Calculated properties

With r2SCAN, we obtain for the (100) surface of La2PtCuSn4 (Amm2) (ending in LaCuSn2 over LaPtSn2 and, on the other side, ending in LaPtSn2 over LaCuSn2) a mean surface energy of 0.77 J/m² and a mean tensile surface stress averaged over directions of 1.7 N/m. With r2SCAN with HSE06 band edges, we obtain for chromium incorporated on the scandium sublattice in K4Er3ScO8 (R-3m) (at the defect's most favorable μ limit) a formation energy with Fermi level in mid gap of 0.63 eV. With r2SCAN with HSE06 band edges, we obtain for germanium on the phosphorus site in MgGeP2 (I-42d) a unpaired electrons (charge +1) of 0.00, a unpaired electrons (charge 0) of 1 and a unpaired electrons (charge -1) of 0.00. With r2SCAN with HSE06 band edges, we obtain for interstitial hydrogen in Ca5Ga2As6 (Pbam) (remark: further charges may be stable) a transition level above valence band (+1/-1) of 0.23 eV and a transition level below conduction band (+1/-1) of 0.47 eV. Calculations on nitrogen incorporated on the selenium sublattice in CdZnSe2 (R3m) (3a site (0, 0, 0.62), most favorable growth conditions for the defect) with r2SCAN+rVV10 with HSE06 band edges yield a formation energy with Fermi level at valence band top (charge +1) of 3.73 eV, a formation energy with Fermi level at valence band top (charge 0) of 3.01 eV and a formation energy with Fermi level at valence band top (charge -1) of 3.09 eV. Calculations on a vacancy on the oxygen sublattice in bixbyite In2O3 with r2SCAN yield a transition level above valence band (+2/+1) of 1.69 eV. Calculations on the (110) HfSe3 surface (Cmcm) (outermost layer Se, subsurface Hf, from the bulk band edges) with HSE06 yield an ionization energy of 5.33 eV. With r2SCAN+rVV10 with HSE06 band edges, we obtain for Sn vacancy in Ba3Sn2P4 (P21/c) (site 4e at 0.35 0.62 0.41) (remark: further charges may be stable) a transition level above valence band (-3/-4) of 1.33 eV and a transition level below conduction band (-3/-4) of 0.01 eV. Calculations on the (102) BaZnSbF surface (P4/nmm) (outermost layer ZnF, subsurface Sb) with r2SCAN yield a surface energy of 0.40 J/m2. Calculations on tantalum on the palladium site in Ta2PdS6 (C2/m) with HSE06 yield a transition level above valence band (+1/0) of 0.29 eV and a transition level below conduction band (+1/0) of 0.02 eV. Calculations on indium incorporated on the cadmium sublattice in Mg6CdZnO8 (P4/mmm) with DD-RSH-CAM (remark: further charges may be stable) yield a transition level above valence band (+1/0) of 4.57 eV and a transition level below conduction band (+1/0) of 0.02 eV. With HSE06, we obtain for the (001) surface of RuSbS (P21/c) (ending in Sb over S, from the bulk band edges) an electron affinity of 3.57 eV. Calculations on the (001) K2Mn3S4 surface (P2/c) (outermost layer half a plane of KMn, subsurface S, from the bulk band edges) with HSE06 yield an electron affinity of 1.04 eV. With r2SCAN+rVV10, we obtain for the (10-11) surface of MnPSe3 (R-3) (ending in Se over Mn, Se, Se and P, from the bulk band edges) an electron affinity of 3.69 eV. With r2SCAN with HSE06 band edges, we obtain for indium incorporated on the cadmium sublattice in Cu2CdSiSe3S (Cm) (at the defect's most favorable μ limit) a formation energy with Fermi level at valence band top (charge +1) of -0.31 eV, a formation energy with Fermi level at valence band top (charge 0) of 1.15 eV and a formation energy with Fermi level at valence band top (charge -1) of 2.70 eV. Calculations on the (010) surface of Sr2MnZrS5 (Cmc21) (ending in half a plane of S over MnS) with r2SCAN yield a moment within spheres of topmost atoms (Mn) of 4.04 μB.